clean TiN(100), reaction [C4H7O]* + Mo(PhEt)2 → [C4H7O]Mo(PhEt)* + PhEt (Mo(PhEt)2 = bis(ethylbenzene)molybdenum) at a full inhibitor layer of butanal (bound by butanal → C4H7O* + ½ H2; 5.6 per nm²), less one molecule per cell,, in-plane cell area 1.78 nm² by rev-vdW-DF2//r²SCAN+rVV10 (remark: not checked against measurements) => reaction energy (from the separated reactants to the separated products) 1.41 eV